Calculated properties

Crystal; Symmetry; Theory; Result
CsTlP2S6; C2; r2SCAN+rVV10; "density 3.69 g/cm³; cohesive energy 3.49 eV/atom"
Cs2TaCl6; Fm-3m; rev-vdW-DF2; "density 4.11 g/cm³; energy above competing phases -20 meV/atom; states at Fermi level 0.87 per eV per atom"
TcSe2O6; Imm2; r2SCAN+rVV10; "density 4.95 g/cm³; energy above competing phases 65 meV/atom; cohesive energy 4.27 eV/atom"
KFe2OF5; Immm; r2SCAN+U; density 3.56 g/cm³
MgSiAs2; P-42c; r2SCAN; "density 3.59 g/cm³; energy above competing phases 53 meV/atom; cohesive energy 3.40 eV/atom"
ZrGa2; Fd-3m; r2SCAN; "density 7.52 g/cm³; energy above competing phases 92 meV/atom; cohesive energy 4.34 eV/atom; states at Fermi level 0.13 per eV per atom"
K2Fe5O10; R3; r2SCAN+U; "density 4.39 g/cm³; energy above competing phases 161 meV/atom; states at Fermi level 0.14 per eV per atom"
ThNiSi; P63/mmc; r2SCAN; "density 9.07 g/cm³; energy above competing phases 12 meV/atom; cohesive energy 5.91 eV/atom; states at Fermi level 0.71 per eV per atom"
TiV4O5; P-1; r2SCAN; "density 5.61 g/cm³; energy above competing phases 151 meV/atom; cohesive energy 6.01 eV/atom"
Fe2Si3; P-4c2; r2SCAN; "density 5.56 g/cm³; energy above competing phases 106 meV/atom; cohesive energy 4.84 eV/atom"
RbTlSbF5; Cm; r2SCAN+rVV10; "density 5.92 g/cm³; energy above competing phases 19 meV/atom; cohesive energy 3.85 eV/atom"
SrEuCrNbO6; F-43m; r2SCAN; "density 6.54 g/cm³; energy above competing phases 10 meV/atom; cohesive energy 6.16 eV/atom; states at Fermi level 0.08 per eV per atom"